Computed values

Within PBEsol on HSE06 geometries, Li on Ga's site next to interstitial H in wurtzite GaN in P63mc (charge 0, spin 1/2, about Cs symmetry, nucleus: Ga with 4 N at 1.94 to 1.95 Å, 3.53 Å from the atom with the most spin) is found to have a ⁶⁹Ga quadrupole coupling constant of -0.73 MHz and a N↑ − N↓ in the atom's Voronoi cell of -0.001 electrons.
A carbon dopant on an oxygen site complexed with an iron dopant on a gallium site in beta-gallium oxide in C2/m (charge +1, spin 2, on the Ga site with 6 O at a mean 2.00 Å and the O site with 3 Ga at a mean 1.87 Å, about Cs symmetry, nucleus: Ga with 3 O at 1.83 to 1.90 Å and 1 C at 1.99 Å, 3.32 Å from the atom with the most spin, mean of 2 alike) was studied in r²SCAN on HSE06 geometries (remark: may be spin-contaminated), where its ⁶⁹Ga quadrupole coupling constant equals -28.7 MHz and its N↑ − N↓ in the atom's Voronoi cell equals 0.001 electrons.